First-principles data

Q: What does GGA-PBEsol give for a neutral Mo-site vacancy in Zr2NbMoN4 [Pmm2] (cell size N_atoms = 32)?
A: The DOS near EF (about ±0.4 eV) is 0.388 states/eV per atom.